Calculated properties

tetragonal Y2Sc2InN5 (I4mm), (001)-plane biaxial strain: +1% | GGA-PBE | mean atomic volume: 13 Å³ per atom
orthorhombic AlB5N6 (Amm2), under an applied pressure of 3 GPa | GFN1-xTB (tight binding) | mean atomic volume: 9 Å³ per atom
rhombohedral BiInSb2Te6 (R3m) | rev-vdW-DF2 | mean atomic volume: 33 Å³ per atom
orthorhombic MgSnO2 (Imma), -2.4% uniaxial strain parallel to [010] | PET-OMAD-S+D3(BJ) (machine-learned potential) | mean atomic volume: 15 Å³ per atom